DFT results

DFT-r2SCAN run on MgRhAs in P4/nmm finished: Rh–As nearest-neighbor distance = 2.55 angstrom, Mg–As nearest-neighbor distance = 2.67 angstrom
DFT-r2SCAN run on CaLaAg₄Si₄ in P4/mmm finished: reflectance at a wavelength of 450 nm = 45 %, reflectance at a wavelength of 550 nm = 43 %, reflectance at a wavelength of 633 nm = 47 %, reflectance at a wavelength of 650 nm = 47 %
DFT-r2SCAN run on pyrochlore lanthanum hafnium oxide finished: 5d-projected electron count per La site in the occupied bands = 1.1, mean energy of the filled lanthanum 5d states measured from the valence band edge = -2.39 eV, 4f-projected electron count per La site in the occupied bands = 0.2, mean energy of the filled lanthanum 4f states measured from the valence band edge = -1.38 eV, 5d-projected electron count per Hf site in the occupied bands = 1.7, mean energy of the filled hafnium 5d states measured from the valence band edge = -2.73 eV
r²SCAN+U+rVV10 run on Cs₂FeI₄ in P2₁/m finished: volume per atom = 46 Å^3/atom
r²SCAN+U+rVV10 run on TlYCrCl₆ in C2 finished: volume per atom = 29 Å^3/atom
r²SCAN shifted to the HSE06 gap run on CuCrTiS₄ in Pnma finished: refractive index n (λ → ∞) = 3.77, electronic dielectric constant = 14.2, refractive index n (λ = 589 nm) = 3.59, birefringence in the long-wavelength limit = 0.253, 589 nm birefringence = 0.234, threshold energy for direct absorption of 1 per micrometer = 1.17 eV
DFT-r2SCAN run on Ca₂Pd₄Sb₃ in Cmce finished: abs. cross section per particle volume (small sphere in water, 400–700 nm) = 23 μm²/μm³, abs. cross section per particle volume (small sphere in water, 700–1350 nm) = 6.7 μm²/μm³
DFT-r2SCAN run on Ra₂PdO₃ in Immm finished: average Bader charge of Ra = 1.55 e, average Bader charge of Pd = 0.70 e, average Bader charge of O = -1.27 e